Compound  Space group  Case  Method  Remark  Result  expt.
Si2Te  #63  -  r2SCAN+rVV10  -  cutoff MFP giving half of the total lattice thermal conductivity at room temperature by the BTE with the r2SCAN meta-GGA 36.3 nm; fractional four-phonon contribution to the inverse lifetime of heat-carrying phonons at room temperature from Boltzmann transport theory at the r2SCAN level 11.0 %  -
Sr2BiTaO6  C2/m  -  G0W0 with spin-orbit coupling  -  calculated VBM–CBM gap 3.20 eV  -
Cu3PTe4  #31  -  r2SCAN+rVV10  without spin-orbit coupling  calculated VBM–CBM gap 0.00 eV  -
Sc3BO6  #62  temperature: 300  DFT-HSE06  -  lattice contribution to the thermal conductivity at room temperature, maximum over all directions (Boltzmann transport, HSE06) 8.92 W/(m·K); HSE06-BTE average κ_lat at room temperature with no isotope scattering 8.13 W/(m·K); four-phonon scattering fraction for heat-carrying phonons at room temperature (BTE, HSE06) 4.2 %; mean free path above which phonons carry half of the heat at room temperature (Boltzmann transport, HSE06) 43.7 nm; BTE-calculated a-axis lattice thermal conductivity κL at room temperature at the HSE06 level 7.70 W/(m·K); κph,b (300 K, HSE06 BTE) 7.56 W/(m·K)  -
Ga2Si2O7  #15  -  r2SCAN+rVV10  -  ΔEf -2.62 eV atom⁻¹  -
Ba2PtCu(0001) surface  #160  -  r2SCAN+rVV10  -  surface energy γ 0.26 J/m^2  -
skippenite (Bi2TeSe2)  R-3m  -  r2SCAN+D4  -  density ρ 7.48 g/cm³; energy relative to competing phases 41 meV/atom  density 7.94 g/cm³ (tetradymite structure, from X-ray cell)
FePd2Pt5  I4/mmm  -  DFT-r2SCAN  -  largest atom-resolved magnetic moment 3.57 μ_B; saturation magnetic polarisation Js 0.58 T; magnitude of the spin polarisation P at the Fermi energy 8 %; E(lowest non-FM order) − E(FM) 13 meV per magnetic atom  -
Ho3Mg8  #166  -  r2SCAN+rVV10  -  ΔEf -0.06 eV atom⁻¹  -
Al2(CN2)C  #115  temperature: 300  Boltzmann equation in r2SCAN  -  isotropic average of the lattice thermal conductivity at room temperature at the r2SCAN level 53.85 W/(m·K); lowest principal lattice thermal conductivity at room temperature from the phonon Boltzmann equation with r2SCAN force constants 35.67 W/(m·K); κL,max/κL,min at room temperature (r2SCAN, BTE) 1.76; mean phonon Γ/ω at room temperature (r2SCAN BTE) 0.80 %; ratio of coherence conductivity κc to total lattice thermal conductivity κL at room temperature (BTE with the r2SCAN functional) 0.40 %  -
Y5SbSe4  #71  -  r2SCAN+rVV10  -  rigidity modulus 39 GPa; elastic modulus 102 GPa  -
Cu2MgSnS4  #111  -  strained cells' stresses (r2SCAN)  -  longitudinal elastic constant cl (input to AMSET) 108 GPa  -
Ga2AlN3  #44  -  AMSET without the carriers' screening of phonons (r2SCAN's bands fitted to HSE06's, with spin-orbit coupling)  -  ratio of POP to total scattering rate for holes in the pristine crystal at T = 600 K 89 %; best-to-worst-axis S²σ ratio at 600 K from AMSET, at the hole concentration that maximises the best-axis S²σ 1.3; (S²σ)_max for hole doping along the highest-PF axis (AMSET, T = 600 K) 20.9 μW/(cm K²); AMSET electrical conductivity at 600 K for a hole concentration of 10¹⁹ cm⁻³ 14 S/cm; hole mobility at p = 10¹⁹ cm⁻³ and 600 K (AMSET) 9 cm²/Vs  -
Er5Al  #12  -  r2SCAN+rVV10  4f moments left out  largest atom-resolved magnetic moment 0.16 μ_B; saturation magnetic polarisation Js 0.00 T; magnitude of the spin polarisation P at the Fermi energy 0.00 %; E(lowest non-FM order) − E(FM) -14 meV per magnetic atom  -
Y2MgS3(10-13) surface  #164  -  DFT-r2SCAN  -  surface energy γ 0.76 J/m^2  -
Y5Ag2Bi(100) surface  #140  -  DFT-r2SCAN  -  E_vac − EF 3.14 eV  -